Calculated properties

Crystal, Space group, Functional, Remark, Bulk elastic modulus [GPa]
cubic MgSeO, P2_13, DFT-r2SCAN, -, 86
orthorhombic W3Cr intermetallic, Cmmm, SevenNet-l3i5 (machine-learned potential), -, 329
Nb2WB6, R-3m, HISS, -, 318
Mo3AsP2, P-62c, PET-OMat-S (machine-learned potential), -, 202
Cd3Hg2Se3Te2, Cm, Stillinger-Weber (force field), -, 48
monoclinic Pt3CdAg intermetallic, P2/m, DFT-PBEsol, -, 205
rhombohedral LiRuCl6 (lithium ruthenium chloride), R-3, DFT-HSE06, not the ground state, 13
monoclinic HfZrTiS6 (hafnium zirconium titanium sulfide), Cm, HSE06+D3(BJ), -, 47
Mg3Y2Hf, P4/mmm, DFT-PBEsol, -, 51
orthorhombic CoIrGe2 (cobalt iridium germanide), Pmc2_1, SevenNet-l3i5 (machine-learned potential), -, 152
tetragonal Nb3IrPt2 intermetallic, P4/mmm, DFT-PBEsol, -, 263
monoclinic Ga2Al2NP3, C2, DFT-PBEsol, -, 104